Calculated properties

hydroxylated rutile SnO2(110), with 4.7 terminal OH and 4.7 bridging OH per nm², reaction O-ZnCl* + H2O → O-Zn(OH)* + HCl (co-reactant's ligand exchange; following O-H* + ZnCl2 → O-ZnCl* + HCl; the grafted Zn is bonded to one O and one OH of the surface), 1.29 nm² cell by r²SCAN+rVV10 (remark: not checked against measurements; sensitive to the slab's thickness) → adsorption energy before reaction (negative if bound) -1.18 eV, energy change from the separated reactants to the separated products, at the energetically preferred site found 1.05 eV
a-In-Zn-O (cation ratio In:Zn = 2:1), Zn atom (bonded to 5 O at 1.96 to 2.33 Å), undefected host, quenched structure no. 8 by LAK on r²SCAN geometries (remark: such values missed their lab check; a learned potential made the glass) → QCC C_Q for Zn-67 -22.1 MHz